DFT results

According to rev-vdW-DF2//r²SCAN+rVV10, the reaction MoCl5 → MoCl4* + Cl* at a full inhibitor layer of butanal (bound by butanal → C4H7O* + ½ H2; 3.8 per nm²) on Ru (0001), bare (in-plane cell area 1.57 nm²) (remark: not checked against measurements; the inhibitors move aside, over an unknown barrier) has a ΔE_rxn (separated reactants → adsorbed products) of -1.91 eV. According to optB88-vdW//r²SCAN+rVV10, the reaction MoOCl4 → MoOCl3* + Cl* at a full inhibitor layer of butanal (bound by butanal → C4H7O* + ½ H2; 5.9 per nm²), less one molecule per cell, on Mo (110), bare (in-plane cell area 1.54 nm²) (remark: not checked against measurements; a product has no bond to the surface, and might desorb) has a ΔE_rxn (separated reactants → adsorbed products) of -1.77 eV. At the HSE06-D3(BJ)//r²SCAN+rVV10 level, the etch step (*Ge)2(*GeF)GeF + F2(g) → (*Ge)2GeF2 + *GeF2 (F2 breaking the Ge-Ge dimer bond) on dimerized Ge(100)-(2×1) with one terminal Ge-F bond per dimer atom (A_cell = 1.28 nm²) (remark: not checked against measurements) shows a relative energy of the product (separated reactants = 0) of -6.58 eV. According to ωB97M-V//r²SCAN+rVV10, the reaction Ru(tmm)(CO)3 → Ru(tmm)(CO)2* + CO (Ru(tmm)(CO)3 = tricarbonyl(trimethylenemethane)ruthenium) at a full inhibitor layer of HCOOH (bound by HCOOH + OH* → CHO2* + H2O; 1.4 per nm²), less one molecule per cell, on methylated amorphous SiO2 (a model of SiOCH), with 2.8 Si-CH3 and 1.4 OH per nm² (1.45 nm² cell) (remark: not checked against measurements; one patch of a glass that a learned potential made; the slab may have a lower form) has a ΔE_rxn (separated reactants → adsorbed products) of 0.60 eV and a ΔE_rxn (separated reactants → separated products) of 0.85 eV. According to optB88-vdW//r²SCAN+rVV10, the reaction HfCl4 → HfCl3* + Cl* at a full inhibitor layer of butylphosphonic acid (bound by BuPO3H2 → PC4H10O3* + ½ H2; 5.4 per nm²), less one molecule per cell, on W (110), bare (in-plane cell area 1.48 nm²) (remark: not checked against measurements; the inhibitors move aside, over an unknown barrier; the reference layer relaxed to a lower form) has a ΔE_rxn (separated reactants → adsorbed products) of -0.37 eV. According to optB88-vdW//r²SCAN+rVV10, the reaction N-H* + SiH2I2 → N-SiH2I* + HI on NH₂/NH-terminated amorphous Si₃N₄ (4.3 NH₂/nm², 4.3 NH/nm²) (in-plane cell area 1.16 nm²) (remark: not checked against measurements; its edge-sharing tetrahedra may be unusually reactive; one patch of a glass that a learned potential made; the slab has a lower form) has a ΔE_rxn (separated reactants → separated products) of -0.37 eV. At the r²SCAN+rVV10//rev-vdW-DF2 level, SiBrI₂(ads) → SiI₂(ads) + Br(ads) on C54-TiSi₂(131) (Si/Ti termination, a < b < c) (remark: not checked against measurements) shows a reaction energy relative to isolated adsorbed species, without coadsorbate interactions of -0.48 eV. According to optB88-vdW//rev-vdW-DF2, the reaction IrCp(CO)2* + O* → Ir(cyclo[CCHCHCHCH])(CO)2* + OH* on Ir(111) (remark: this method puts whole depositions too far uphill) has a reaction energy relative to isolated adsorbed species, without coadsorbate interactions of -0.04 eV.